First-principles data

When the Cl–Ir pair (neutral atoms, isolated) (lowest-energy electronic solution found, classical scattering integral over the repulsive part of the pair potential, energy as E$_{CM}$) is calculated with scalar-relativistic r²SCAN (remark: not checked against measurements), the MTCS at 100 eV is 4.01 Å², the MTCS at 300 eV is 2.58 Å², the MTCS at 1000 eV is 1.41 Å² and the MTCS at 3000 eV is 0.727 Å².
When the reaction Ge-S + H2O → Ge-OH + H-S of one molecule with one Ge-S bond in amorphous GeS2 (at one 2.15 Å bond picked for a low transition state, with the attacked Ge bonded to 3 S, and the leaving S to 2 Ge at an angle of 105° to the bond) is calculated with r²SCAN on r²SCAN+rVV10 geometries (remark: not checked against measurements; a learned potential made the glass), the ΔE(free molecule + empty glass → pre-reaction complex) is -1.26 eV.
When a single Ru adatom on graphene under 3% of biaxial tension is calculated with transition-state theory on PBEsol with r²SCAN+rVV10's prefactor (remark: the same calculation in r2SCAN+rVV10 missed its lab check on barriers), the hopping rate per path in the easiest direction at 25 °C is 0.0016 s⁻¹, the hopping rate per path in the easiest direction at 100 °C is 2.3 s⁻¹, the hopping rate per path in the easiest direction at 250 °C is 9400 s⁻¹ and the hopping rate per path in the easiest direction at 400 °C is 940000 s⁻¹.
We ran r²SCAN+rVV10 with PBEsol's Born charges and ε∞ on rutile-type TiO$_{2}$ with 2 In on the Ti sublattice and 2 F on the O sublattice per 8-formula-unit cell (lowest arrangement found, stress-free, space group Amm2, the ideal rutile cell's axes a ≤ b, single domain at 0 K and fixed strain) (remark: this method missed its lab check; undoped rutile TiO2 comes out much too soft) and found that its Tr(ε$_{static}$)/3 is 53.2, its total (electronic + ionic) dielectric constant along a is 60.3, its static dielectric constant along b is 60.3 and its c-axis static dielectric constant is 39.1.
We ran binary-encounter-Bethe (BEB) theory on Hartree-Fock orbitals with an ωB97M-V threshold on gaseous W(CO)(N2) (name: carbonyl(dinitrogen)tungsten) (remark: not checked against measurements; Hartree-Fock's electronic state may differ from DFT's; a ground state's spin is unsure) and found that its maximum total electron-impact ionization cross section is 11.4 Å² and its electron energy at which the ionization cross section peaks is 76 eV.
We ran transition-state theory on r²SCAN+rVV10 on the reaction Si (adatom) + Ga (top layer) → Si (top layer) + Ga (adatom) (an adatom's exchange into the top layer) on clean GaN(10-10) (1.32 nm² cell) (remark: not checked against measurements) and found that its log10(k/s⁻¹) at 700 °C is 7.4, its log10(k/s⁻¹) at 900 °C is 8.1 and its log10(k/s⁻¹) at 1100 °C is 8.6.
We ran ωB97M-V//ωB97X-D3(BJ) on the gas-phase dissociative ionization e⁻ + MoCl2(NCMe) → MoCl(NCMe)⁺ + Cl + 2 e⁻ (NCMe: acetonitrile) (remark: not checked against measurements) and found that its thermochemical onset at 0 K is 10.87 eV.
When a neutral Ge atom on Si's site in hydrogen-terminated Si(111) surface (A = 1.15 nm² per surface cell) is calculated with r²SCAN+rVV10, the average germanium–host bond length in the first atomic layer of the surface is 2.38 Å, the d$_{mean}$ of the Ge–host bonds, Ge in the 2nd atomic layer is 2.38 Å, the bond length averaged over all bonds from a third-atomic-layer Ge atom to the host lattice is 2.39 Å, the mean length of the Ge atom's bonds to the host (in the fourth atomic layer) is 2.39 Å and the mean length of the Ge atom's bonds to the host (in the eighth atomic layer) is 2.39 Å.
When the gas-phase dissociative electron attachment e⁻ + BMe2(NMe2) → BMe2⁻ + NMe2 is calculated with r²SCAN-D4//ωB97X-D3(BJ) (remark: not checked against measurements), the thermochemical onset at 0 K is 5.03 eV.
When an S atom (bonded to H and C, and to Al of the surface) of intact adsorbed MeSH on clean α-Al$_{2}$O$_{3}$(0001) (adsorbate coverage of 0.73 per nm²) is calculated with r²SCAN+rVV10, the S–H bond length is 1.35 Å, the S–C bond length is 1.82 Å, the S–Al bond length to the surface is 2.40 Å and the vertical offset Δz from the highest non-H atom of the pre-adsorption surface is 2.7 Å.
When an ordered alloy with scandium at a site fraction x = 1/2 on the aluminum sublattice of AlN (No. 186) (wurtzite-type, uncharged AlScN$_{2}$ cell with P3m1 symmetry, Sc ordered into full (0001) monolayers, shear plane (10$\bar{1}$0), shear direction [$\bar{1}$2$\bar{1}$0], stress-free in all other components) is calculated with RPBE (remark: not checked against measurements; earlier instabilities weren't tested), the τ$_{ideal}$ (true shear stress, first peak) is 8.21 GPa, the critical engineering shear strain at the stress peak is 17.5 % and the change in ideal shear strength relative to the pure host is -54.3 %.
When tetragonal Ag$_{2}$LaSi$_{2}$ (No. 139) (r2SCAN-relaxed structure) is calculated with PBEsol + Boltzmann transport with a constant mean free path (remark: not checked against measurements), the transverse ordinary magnetoresistance Δρ/ρ$_{0}$ (three-axis mean, B × mean free path = 100 T·nm) is 0.85 %, the transverse ordinary magnetoresistance Δρ/ρ$_{0}$ (three-axis mean, B × mean free path = 1000 T·nm) is 23 %, the longitudinal orbital MR ratio [ρ(B) − ρ(0)]/ρ(0) at Bℓ = 100 T nm, three-axis mean is 0.68 % and the longitudinal orbital MR ratio [ρ(B) − ρ(0)]/ρ(0) at Bℓ = 1000 T nm, three-axis mean is 19 %.
We ran PBE0-D3(BJ)//ωB97X-D3(BJ) on electron-impact ion-pair formation from gas-phase SiF$_{2}$(OH) giving SiF(OH)⁺ and F⁻ (remark: not checked against measurements) and found that its thermochemical onset at 0 K is 11.04 eV.
We ran transition-state theory on r²SCAN+rVV10 on WCl5 adsorbed on a full inhibitor layer of (dimethylamino)trimethylsilane (bound by SiMe3(NMe2) + H* → SiC3H9* + C2H7N; 2.8 per nm²), less one molecule per cell, on amorphous SiO2 with 4.1 OH per nm² (1.45 nm² cell, gas at 10 Pa) (remark: not checked against measurements; one patch of a glass that a learned potential made; the slab has a lower form; with estimated vibrations) and found that its log10(θ) at adsorption-desorption equilibrium for the intact molecule, 400 °C, reactions ignored is -7.3.
When Co(0001)-adsorbed SiH$_{2}$N(C(CH$_{3}$)(NCH$_{3}$))(CH$_{3}$) is calculated with rev-vdW-DF2, the minimum bond length from adsorbed-species nitrogen to surface cobalt is 2.01 Å, the minimum bond length from adsorbed-species silicon to surface cobalt is 2.21 Å, the minimum bond length from adsorbed-species hydrogen to surface cobalt is 1.63 Å, the longest intra-adsorbate C-N bond length is 1.48 Å, the r(C–C) within the adsorbate is 1.50 Å and the intramolecular N–Si bond length of the adsorbed species is 1.90 Å.
When a P-on-Al substitution in zinc-blende AlSb (defect conc. 1E20/cm³, charge 0) is calculated with HSE06 (partly with r²SCAN force constants) + T-matrix and Boltzmann transport (remark: the same calculation in r2SCAN missed its lab check; from a small supercell, whose images affect the defect strongly), the lattice thermal conductivity κ$_{L}$ at 200 K is 22.9 W m-1 K-1, the lattice thermal conductivity κ$_{L}$ at 400 K is 15.4 W m-1 K-1 and the lattice thermal conductivity κ$_{L}$ at 600 K is 11.6 W m-1 K-1.
We ran HSE06 on r²SCAN geometries on an O atom (neighbours Zn at 2.00 Å (which has 4 O), Zn at 2.04 Å (4 O), Zn at 2.16 Å (4 O), In at 2.19 Å (5 O); 2.37 Å from the defect) at interstitial H (charge 0; as H on metal; nearest metals Zn at 1.6 Å, Zn at 1.8 Å, In at 2.7 Å, Zn at 2.9 Å and Zn at 2.9 Å) in amorphous In-Zn oxide (In:Zn = 1:5) (remark: a learned potential made the glass; the structure isn't a minimum in HSE06; this form is never the stable one in HSE06) and found that its A$_{iso}$(¹⁷O) is -43.9 MHz, its ¹⁷O hyperfine coupling A$_{xx}$ (smallest-magnitude principal value) is -20.1 MHz, its ¹⁷O hyperfine tensor eigenvalue of second-largest magnitude is -20.5 MHz and its ¹⁷O hyperfine coupling A$_{zz}$ (largest-magnitude principal value) is -91.0 MHz.
We ran LAK on r²SCAN geometries on an In atom (neighbours O at 2.08, 2.14, 2.15, 2.17 and 2.24 Å; nearest metal In at 3.16 Å; 2.18 Å from the defect) at an O vacancy (charge +1; the missing O was bonded to 4 In; nearest metals In at 1.9 Å, In at 2.2 Å, In at 2.7 Å, In at 2.7 Å and Zn at 3.1 Å) in amorphous In-Zn-O with In:Zn = 1:1 (remark: not checked against measurements; a learned potential made the glass; it may ionize in a larger cell; the isotropic part lacks core polarization; this form is never the stable one in HSE06) and found that its isotropic part of the ¹¹⁵In hyperfine tensor is 370 MHz, its ¹¹⁵In hyperfine coupling tensor principal component (smallest in magnitude) is 352 MHz, its A$_{mid}$(¹¹⁵In) (hyperfine principal value of intermediate magnitude) is 354 MHz and its ¹¹⁵In hyperfine coupling tensor principal component (largest in magnitude) is 403 MHz.
When an isolated [100] nanowire with a diameter of 0.61 nm, made of tetragonal NbP (No. 109) (Nb$_{3}$P$_{3}$ per period, 6 atoms in total) is calculated with PBEsol on rescaled r²SCAN geometries (remark: not checked against measurements), the excess energy with respect to bulk at 0 K is 1.301 eV per atom and the effective surface energy γ$_{eff}$ at 0 K (excess energy per nominal area) is 2.00 J m-2.
When a Si atom (bonded to 3 Si at 2.30 to 2.36 Å; 0.0 Å from the defect's centre; 1.8 Å into the Si from the interface) at a Si dangling bond (backed by three Si, a centre of the Pb family) (charge -1; 1.8 Å into the Si from the interface) in a stack of model 2 of the SiO$_{2}$/Si(110) interface is calculated with r²SCAN ΔSCF on HSE06 geometries (remark: atoms' shifts narrowly missed their lab check; one small model of the interface; the frozen core made Si's shifts 12% too large in test molecules), the Si 2p binding energy shift with respect to the same atom without the defect is -1.47 eV.
We ran r2SCAN on an O atom (bonded to 1 In and 2 Ga; 3.96 Å from the defect) at an O vacancy holding one H (charge -1; as H on metal; the missing O was bonded to 4 In; nearest metals In at 2.1 Å, In at 2.3 Å, In at 2.3 Å, In at 2.6 Å and Ga at 3.1 Å) in amorphous In-Ga-O with In:Ga = 1:1 (remark: such values missed their lab check; a learned potential made the glass; it may ionize in a larger cell; metals trap two of the electrons, and in HSE06 such forms are almost never as stable as charge +1) and found that its oxygen-17 quadrupolar coupling C_Q is 6.11 MHz and its asymmetry parameter η of the electric field gradient tensor is 0.58.
When the reaction [C11H19O2]* + Ru(EtCp)2 → EtCp* + [C11H19O2]Ru(EtCp)* (Ru(EtCp)2 = bis(ethylcyclopentadienyl)ruthenium) at a full inhibitor layer of 2,2,6,6-tetramethyl-3,5-heptanedione (enol) (bound by Hthd → C11H19O2* + ½ H2; 1.9 per nm²) on Ru (0001), bare (1.57 nm² periodic slab, gas held at 10 Pa) is calculated with transition-state theory on r²SCAN+rVV10 (remark: not checked against measurements; from a constrained structure, not a true saddle; with estimated vibrations), the log10 of the prefactor of the reaction from the adsorbed state in s⁻¹ at 250 °C is 12.8 and the log10 k$_{fwd}$ (k$_{fwd}$ in s⁻¹, adsorbed reactant) at 250 °C is -46.6.
When the gas-phase reaction Zn(OiPr)2 + NH3 → Zn(NH2)(OiPr) + iPrOH is calculated with transition-state theory on ωB97M-V//PBE0-D3(BJ) (remark: not checked against measurements; the saddle lies below the separated products; the reactants first form a complex; the barrier from the reactants' complex may be much higher), the log10 of the pseudo-first-order rate constant in s⁻¹ at 100 Pa of co-reactant and 200 °C is 2.1, the log10 of the pseudo-first-order rate constant in s⁻¹ at 100 Pa of co-reactant and 300 °C is 2.1 and the log10 of the pseudo-first-order rate constant in s⁻¹ at 100 Pa of co-reactant and 400 °C is 2.2.
When an added Ge atom in a-SiN:H (H content 20 at.%) (averaged over the lowest-energy site in each cell) is calculated with DD-PBE0 on r²SCAN geometries (remark: not checked against measurements; the glass is a bond-switching model; the guest binds to a flaw of the glass in some cells; a charge between them is left out, as it didn't stay on the guest), the (4+/2+) level relative to the valence band maximum is 0.53 eV.